Computed values

crystal & space group & system & theory & remark & computed band gap [eV] \\
\hline
Ba2ZrPbO6 & P4/mmm & - & DFT (LDA) & doubtful: the gap is so narrow that the bands may be crossed or inverted & 0.14 \\
half-Heusler NiZnSb & - & - & DFT (LDA) & - & 0.00 \\
CoPtNi2Si4 & P21/m & +1.6% biaxial strain in the (001) plane, other dimensions held & LDA (VWN) & - & 0.00 \\
Nb2WTiO8 & Pm & -0.8% biaxial strain in the (001) plane & DFT-PBE & - & 0.00 \\
Sc3InAl2N6 & Amm2 & - & DFT-HSE06 & - & 2.46 \\
Li2Co3VO8 & R-3m & - & vdW-DF-cx & - & 0.26 \\
TiIr3O8 & C2/m & at 5 GPa & DFT-PBE & - & 0.00 \\
ZrHfGe2Si2 & C2 & - & optB88-vdW & - & 0.00 \\
In2Si2O7 & C2/m & - & PBE0@PBE & - & 5.21 \\
Mg2CdZnS4 & I-42m & +2.4% biaxial strain in the (001) plane, other dimensions held & DFT (LDA) & - & 1.88 \\
Ag3Zn3Sn2 & Pmm2 & - & DFT-PBE & - & 0.00 \\
beta-Hg2MoO4 & - & +2.4% uniaxial strain along [001] & HSE06@PBE & doubtful: the k-points may have missed a band edge, or a crossing of bands & 2.91 \\
Sc2Ge2Te5 & P-3m1 & -1.2% biaxial strain in the (0001) plane & MS2 & - & 0.55 \\
Pb2CaMoO6 & Fm-3m & on the lattice of Ba2CaMoO6 & HSE06@PBE & - & 3.44 \\
ordered In0.25Ga0.75Se & P3m1 & +1.5% uniaxial strain along [11-20], other dimensions held & PBE+rVV10L & - & 0.37 \\
Mg5Zn3S4Se4 & Cm & - & DFT-r2SCAN & - & 2.48 \\